Formula  Space group  System  Functional  Remark  Result
OH-terminated α-Al2O3(0001) with 15.3 bridging OH nm⁻²  -  band of the rock of CH3 bonded to Si (mixed with the bend of OH bonded to two Al; the highest in wavenumber of 3 such; 3 modes per cell) at the reacting site after the step O-H* + SiMe3Cl → O-SiMe3* + HCl, 1.4 nm² supercell  HSE06-D3(BJ)  such values missed their lab check in r2SCAN+rVV10; the product may have lower forms  intensity-weighted centroid of the harmonic frequencies 843 cm^-1
NbO(OH)3 → NbO(OH)2 + OH (gas phase)  -  -  r2SCAN-D4//ωB97X-D3(BJ)  not checked against measurements  energy required to break the bond at T = 0 K 5.08 eV
clean (001) face of TiSi2 in the C54 structure  -  Cl atom (in Cl2HSi; bonded to Si, and to Ti of the surface; one of 2 alike) of reacted SiHCl3 (split into Cl2HSi (on Si and Ti) and Cl (on Ti)), adsorbate coverage of 0.64 per nm²  PBEsol ΔSCF on r2SCAN+rVV10 geometries  not checked against measurements; the thin slab distorts; the surface is metastable, as it has a lower form; other products may be lower  Cl 2p3/2 binding energy shift relative to Cl bonded to Si in gas-phase SiHCl3 (work function of the adsorbate-free surface added) -2.59 eV
Si–O bond cleavage in Si(OSiH3)3-OH (a cluster model of SiO2) by aqueous F⁻ in the presence of NH4⁺  -  associative reaction path, 1 M etchant as a preformed complex, 3 added explicit waters  ωB97M-V/SMD//B3LYP-D4  this method missed its lab check; the change with temperature is unreliable  maximum Gibbs energy rise from the reactants or any minimum to a later transition state at 80 °C 76.1 kJ/mol; log10 k (Eyring, per bond, k in s⁻¹, 80 °C, 1 M preassociated etchant) 1.6
La-doped wurtzite AlN with La on 16.7% of cation sites  -  (0001) film, εxx = εyy = 0%, single SQS cell (Al40La8N48), lowest unconstrained switching pathway found, 48 f.u. switched  LDA  not checked against measurements  ΔEsw (switching barrier) 46.6 meV per formula unit
3C-SiC  F-43m  Cd substitutional on C  G₀W₀@r2SCAN + r2SCAN relaxation energies  a lower state may be missing; an unsure finite-size correction; a doubtful quasiparticle; not converged with the cell's size; not checked against measurements  triple donor level (+3/+2) above Ev 1.18 eV
half-monolayer (2×1) phase of O in triply coordinated sites on Mo(110)  -  surface Mo atom (bonded to O and 10 Mo, and to N of the adsorbate; 1.1 Å below the adsorbate-free surface's top heavy atom; one of 2 alike) beside intact adsorbed Zr(NMe2)4, adsorbate coverage of 0.89 per nm²  r2SCAN ΔSCF on r2SCAN+rVV10 geometries  its lab check passed, but had no case like this; partly dissociated, with a bond stretched by over 18%  Mo 3d5/2 core-level binding energy (CLBE, Fermi-level reference, aligned to one measured peak) 228.19 eV; binding energy offset of the molybdenum 3d5/2 photoemission peak from the substrate's own peak 0.29 eV; initial-state part of BE(Mo 3d5/2) − BE(substrate Mo 3d5/2) 0.41 eV; final-state relaxation term in BE(Mo 3d5/2) − BE(substrate Mo 3d5/2) -0.12 eV
amorphous 2:2:1 indium-gallium-zinc oxide  -  Ga atom (bonded to 4 O at 1.84 to 1.87 Å), quenched structure 7, no defects  r2SCAN with semicore states  such values missed their lab check; a learned potential made the glass  nuclear quadrupole coupling constant C_Q of ⁷¹Ga -13.3 MHz